Calculated properties

wurtzite gallium nitride (P63mc), complex of Fe replacing Ga and Sc replacing Ga (Fe_Ga–Sc_Ga), charge +1, spin 2, about C1 symmetry, nucleus: Ga with 4 N at 1.93 to 2.01 Å, 3.15 Å from the atom with the most spin | r²SCAN on HSE06 geometries | CQ(⁶⁹Ga) 20.5 MHz | net spin within the atom's Voronoi cell 0.007 electrons
subsurface S (interstitial) at stepped Ir(211), S coverage of 1.4 atoms/nm², most favorable site at most 2.15 Å beneath the surface | BEEF-vdW on rescaled rev-vdW-DF2 geometries (remark: the same calculation in rev-vdW-DF2 missed its lab check on pure metals; a host atom moved far off its site) | absorption energy E_abs (S from gaseous H2S minus H2, negative values exothermic) 1.70 eV | relative energy (on-surface sulfur taken as zero) 3.99 eV
otherwise H-covered Si(001)-2×1, gain peak (mostly the Si-H stretch of SiH2 bonded to Cl and Ge) in the infrared difference spectrum (after less before, reacting groups only, field normal to the surface, 20 cm-1 line width) of the step SiH2Cl2(g) → SiH2Cl* + Cl* (at neighbouring atoms of two dimers in one row (bare Ge and bare Ge)), 2.4 nm² cell | r²SCAN+rVV10 (remark: not checked against measurements; the product may have lower forms) | infrared intensity per cell of a single line as high as the gain peak 20 km/mol
an extra La atom in porous organosilicate glass (SiCOH) with two methyl groups to three Si, mean over cells' lowest sites | HSE06 on r²SCAN geometries (remark: not checked against measurements; the glass is a bond-switching model) | double donor level (+2/+1) above Ev 2.26 eV | donor level (+1/0) above Ev 5.49 eV
zincite (zinc oxide), complex of Cu replacing Zn and Li replacing Zn (Cu_Zn–Li_Zn), defect charge 0, total spin 1, approximate point group Cs | DFT-HSE06 | total spin population on the Cu atoms 1.00 electrons | total spin population on the Li atoms 0.00 electrons | total spin population on the O atoms 0.96 electrons | total spin population on the Zn atoms 0.03 electrons
NbSi2 (P6222), interstitial B, under 1 bar each of B2H6 and H2, if no compound forms | r²SCAN+rVV10 on rescaled r²SCAN geometries (remark: not checked against measurements) | log10 of the equilibrium concentration of dissolved B in atoms per host atom at 100 °C -5.8
a single Zn adatom at an A step (with a square microfacet) of Re(0001) | transition-state theory on r²SCAN+rVV10 (remark: this method missed its lab check on barriers; the prefactor is assumed, and may be tenfold off) | interlayer mass-transport rate per path, exchange mechanism, downward, at 25 °C 0.43 s⁻¹ | interlayer mass-transport rate per path, exchange mechanism, downward, at 100 °C 150 s⁻¹ | interlayer mass-transport rate per path, exchange mechanism, downward, at 250 °C 120000 s⁻¹ | interlayer mass-transport rate per path, exchange mechanism, downward, at 400 °C 4.9e+06 s⁻¹
HZO (Pc), complex of W replacing Hf and interstitial O (W_Hf–O_i), polar orthorhombic phase, Hf and Zr in alternate (001) planes, charge -1, spin 1/2, about C1 symmetry, nucleus: Hf with 7 O at 2.07 to 2.26 Å, 3.6 Å from the atom with the most spin | PBEsol on HSE06 geometries (remark: hardly checked against measurements for such a metal; the isotropic part lacks core polarization) | isotropic component of the ¹⁷⁷Hf hyperfine tensor 9.03 MHz | dipolar ¹⁷⁷Hf hyperfine coupling constant T (A∥ = a_iso + 2T) 0.58 MHz
solid Os(C6H8)(C6H6) (C6H8 has SMILES C1=CCCC=C1), molecular crystal, P212121 symmetry, 4 formula units per primitive cell, putative structure isotypic with the Ru analogue | r²SCAN+rVV10//rev-vdW-DF2 (remark: the same calculation in rev-vdW-DF2 missed its lab check on differences between like compounds) | enthalpy of sublimation at 298 K 102.9 kJ mol⁻¹
substitutional Zn on the In site near the amorphous Al2O3/bixbyite In2O3(001) interface, 3.9 Å inside the bixbyite In2O3 layer, measured from interface 1 | HISS (remark: one site in one model; a metastable level in HSE06; involves a charge at which the stack's own anions bond to each other; the same calculation in HSE06 missed its lab check) | ε(+1/0) relative to the valence band maximum of bixbyite In2O3 1.37 eV
gaseous PH(NEt2)2⁺, doublet, cation of: bis(diethylamino)phosphine | ωB97X-D3(BJ) | ZPE 7.941 eV
reaction Co(iPr-amd)2* → Co(CH3CH(CH3)NC(CH3)NC(CH3)CH3)(iPr-amd)* + H* on Co/Si-terminated CoSi(100) precovered with 2.6 CH3 per nm², 1.56 nm² cell, iPr-amd: N,N'-diisopropylacetamidinate | rev-vdW-DF2 (remark: this method missed its lab check on clean surfaces' barriers; the barrier may be far too high, as the path may not begin at the reactant's lowest pose; it binds differently on the clean surface) | ETS(covered) − ETS(clean), both relative to the gas phase 1.29 eV
Q³ α-cristobalite SiO2(101) surface (4.9 SiOH nm⁻²), band of the O-H stretch of OH bonded to Si (one mode per cell) at the reacting site before the step O-SiMe3* + AlMe3 → O-AlMe2* + SiMe4 (earlier: SiMe3(NMe2) binds at O-H and loses NMe2 as HNMe2), A_cell = 1.6 nm² | DFT-PBEsol (remark: not checked against measurements; rough, from few k-points) | IIR per cell (in-plane, x + y) 250 km/mol
pristine m-HfO2(001), ordered monolayer of the carboxylic acid C7H5F9O2 (R-COOH → RCOO* + H*, R = 1H,1H,2H,2H-perfluorohexyl, H* on a surface anion), surface density 1.9 molecules per nm², 1 in each cell | BEEF-vdW on rev-vdW-DF2 geometries (remark: not checked against measurements; the surface may rebuild to a lower form; includes a rearrangement of the surface) | SAM formation energy per molecule vs the unfunctionalized surface and gas-phase precursor (negative if exothermic) -2.82 eV
reaction SiH3CH3* → CH3* + SiH3* on Si-terminated tetragonal MoSi2(112) precovered with 6.5 CH3 per nm², lateral cell area: 1.24 nm² | RPBE//rev-vdW-DF2 (remark: the layer has a lower arrangement that the search missed; the barrier may be far too high, as the path may not begin at the reactant's lowest pose; the surface itself rearranges; counts from the reactant's rearranged layer; the top may be too high, as its layer is in a higher form than the reactant's; may include a further rebuilding of the surface) | apparent activation barrier, referenced to the gas-phase reactant 4.13 eV | ETS(covered) − ETS(clean), both relative to the gas phase 2.51 eV
BN (F-43m), C on N's site next to a vacancy of N, charge -1, spin 1/2, about Cs symmetry, nucleus: B with 4 N at 1.55 to 1.56 Å, 2.52 Å from the atom with the most spin, mean of 2 alike | r²SCAN on HSE06 geometries | nuclear quadrupole coupling constant of ¹¹B -0.11 MHz | net spin within the atom's Voronoi cell 0.011 electrons
bulk ScF3 (Pm-3m), etch reaction ScF3(s) + 3 CH3SH(g) → Sc(SCH3)3(g) + 3 HF(g) | RPBE//r²SCAN+rVV10 (remark: only r2SCAN+rVV10 has a lab check's verdict) | energy of the overall reaction per atom removed 5.53 eV
silicon replacing hafnium paired with a vacancy of oxygen at the 180-degree domain wall on (100) in polar orthorhombic (Pca21) HfO2, DW with inverted tetragonal pattern and registered polar layers, defect charge 0, at (0, 0, 0) and (0.25, -0.25, 0.25) in non-polar parent-cell coordinates, 3c-O site, wall area per defect 51 Å² | r²SCAN+rVV10 | shortest Si bond length at the most stable site at the domain wall 1.69 Å | AIM charge of Si (Bader partitioning) at its optimal site at the domain wall 1.96 e | shortest bond length of Si in the energetically favoured domain 1.67 Å | Bader partial charge of the silicon atom in its preferred domain 3.30 e
initially bare monoclinic WO3(001), after replacing 3.7 O per nm² by 2 Cl each, 1.08 nm² cell | r²SCAN+rVV10 | mean net atomic charge (Bader) before modification, surface W that gains 1 added Cl neighbours 3.12 e | mean net atomic charge (Bader) after modification, surface W with 1 added Cl neighbours 3.07 e | mean d(W–O) of intact back bonds, pre-modification, surface W receiving 1 added Cl 1.929 Å | mean interatomic distance along intact W–O back bonds in the modified surface, for surface W binding 1 added Cl 1.910 Å
wurtzite aluminum nitride (P63mc), Li replacing Al (Li_Al), total spin moment of 1 μB in the -1 charge state and 0 μB in the -2 charge state | DFT-HSE06 (remark: such barriers missed their lab check, and real ones can be far lower) | classical thermal barrier for electron capture from the 1D configuration-coordinate model, starting charge state -1 2.26 eV | ΔEb for h⁺ capture (Marcus), initial charge state -2 0.30 eV
bare WC(0001), ending in W, ordered monolayer of the carboxylic acid C5H10O2 (R-COOH → RCOO* + ½ H2, R = butyl), surface density 3.9 molecules per nm², 2 in each cell | r²SCAN+rVV10 on rev-vdW-DF2 geometries (remark: not checked against measurements) | work function Φ of the uncoated substrate 5.15 eV
amorphous oxide of Ga and Zn in the atomic ratio 1:5, Zn atom (bonded to 4 O; 3.54 Å from the defect) at an O vacancy holding two H (charge +2; as one H on metal and a hydroxyl; the missing O was bonded to 4 Zn; nearest metals Zn at 1.9 Å, Zn at 2.0 Å, Zn at 2.4 Å, Zn at 2.7 Å and Zn at 3.5 Å) | DFT-r2SCAN (remark: such values missed their lab check; a learned potential made the glass) | C_Q(⁶⁷Zn) 7.5 MHz | ηQ 0.09
iridium monosilicide (Pnma), P diffusing interstitially, in its stable configuration P displaces Si and occupies its site, along [010], where diffusion is fastest, PH3 and H2 partial pressures of 1 bar each, dilute limit assumed, compound formation neglected | r²SCAN + harmonic transition-state theory (remark: not checked against measurements; the lowest interstitial has a host atom off its site, which may take a high barrier to reach; in the undisturbed crystal it would dissolve less, bind to vacancies more strongly and perhaps move faster; one saddle of the network is mostly a move of host atoms, with an assumed prefactor; one hop wasn't confirmed by a DFT saddle, so a barrier may be higher) | common logarithm of the permeability coefficient in atoms per metre per second at 100 °C -21.0 | common logarithm of the permeability coefficient in atoms per metre per second at 400 °C -1.5 | common logarithm of the permeability coefficient in atoms per metre per second at 800 °C 7.6
amorphous oxide of In and Zn in the atomic ratio 1:3, O atom (bonded to 1 In and 3 Zn; 2.90 Å from the defect) at an O vacancy (charge +2; the missing O was bonded to 1 In and 3 Zn; nearest metals Zn at 2.4 Å, In at 2.4 Å, Zn at 2.5 Å, Zn at 2.7 Å and Zn at 2.9 Å) | LAK on r²SCAN geometries (remark: such values missed their lab check; a learned potential made the glass) | nuclear quadrupole coupling constant C_Q of ¹⁷O 3.06 MHz
HCl-dosed β-Si3N4(10-10) with 4.5 nm⁻² NH2 and 4.5 nm⁻² NH, at HCl coverage 1.5 nm⁻², A = 1.32 nm² per surface cell | r²SCAN+rVV10 | change in vacuum level on surface modification, aligned to the potential in the slab interior 0.89 eV
O interstitial near the amorphous ZrO2/amorphous SiO2 interface, distance to interface 1 = 0.6 Å, in a-ZrO2, CN(O) = 2 at q = +2, CN(Si) = 2 and CN(Zr) = 1 at q = -2 | HISS (remark: one site in one model; includes a wider rearrangement of the stack; the defect moves or rebonds away from this site; not converged with the cell's size; an unsure charge correction; its depth differs with its charge; the same calculation in HSE06 missed its lab check) | Fermi level above the amorphous ZrO2 VBM at which charge states +1 and -2 have equal formation energy 2.12 eV
osmium monosilicide (Pm-3m), freestanding [111]-oriented nanowire, 0.94 nm in diameter,, wire stoichiometry Os14Si14, 28 atoms in the 1D unit cell | RPBE on rescaled r²SCAN geometries (remark: this method missed its lab check on elements' work functions) | work function Φ 4.78 eV
a-InGaZnO (In:Ga:Zn = 3:1:1), random atom, pristine | HSE06 ΔSCF on r²SCAN geometries (remark: not checked against measurements; a learned potential made the glass) | ΔEB(In 3d) relative to the In average in the defect-free film (mean of 16 sites) 0.02 eV | In 3d core-level shift (CLS) from the mean In 3d BE of the defect-free film, minimum across 16 sites -0.37 eV | XPS binding-energy shift of In 3d from the indium average in the defect-free film (highest value among 16 sites) 0.46 eV | site-to-site variation (1σ) in the In 3d core-level shift across 16 sites 0.26 eV | average In 3d binding energy shift of the 9 In atoms coordinated by 5 O, with respect to the In average in the defect-free film 0.15 eV | average In 3d binding energy shift of the 7 In atoms coordinated by 6 O, with respect to the In average in the defect-free film -0.13 eV
cubic Y2O3 (Ia-3), Si on Y's site, charge +2, spin 1/2, on the Y site with 6 O at a mean 2.28 Å, about C1 symmetry, nucleus: Y with 6 O at 2.21 to 2.48 Å, 2.23 Å from the atom with the most spin | DD-PBE0 on HSE06 geometries (remark: the isotropic part lacks core polarization) | isotropic HFCC of ⁸⁹Y 8.58 MHz | ⁸⁹Y dipolar hyperfine coupling constant T (A∥ = A_iso + 2T) 0.17 MHz
two-step thermal ALD cycle (MoH2Cp2 / SiH3N(CH3)2) depositing Mo5Si3 on Si-terminated Mo5Si3(110), doses: 10 Pa for 2 s then 100 Pa for 10 s, with 5 s purges | a mean-field microkinetic model on optB88-vdW//rev-vdW-DF2 (worse than guessing on published processes) (remark: this model missed its lab check; the model has no sink for the precursor's carbon, so any that stays limits growth; no growth of Mo5Si3, with solid C favoured; that may be false, as this functional puts deposition too far uphill) | net Mo growth per cycle at 100 °C 0.00 atoms/nm² | net Si growth per cycle at 100 °C 0.00 atoms/nm²
the reaction N2H4* → 2 NH2* on Ru(0001) precovered with 2.0 tmm per nm², 1.02 nm² cell, tmm: trimethylenemethane | harmonic transition-state theory on RPBE//rev-vdW-DF2 | log10 k_fwd (s⁻¹) at 200 °C 10.8 | log10 k_fwd (s⁻¹) at 300 °C 11.2 | log10 k_fwd (s⁻¹) at 400 °C 11.5 | common logarithm of the rate constant of the back reaction in s⁻¹ per site, at 300 °C and unit coverages -5.7
SiCl4* → SiCl3* + Cl* on the Si-terminated Mo3Si(110) surface with 3.0 CO/nm² preadsorbed, lateral cell area: 1.35 nm² | harmonic transition-state theory on rev-vdW-DF2 (remark: this method missed its lab check on clean surfaces' barriers; DFT didn't follow the whole path; may be too fast, as any rise to the separated fragments isn't counted) | log10 k_fwd (s⁻¹) at 200 °C 8.5 | log10 k_fwd (s⁻¹) at 300 °C 9.1 | log10 k_fwd (s⁻¹) at 400 °C 9.6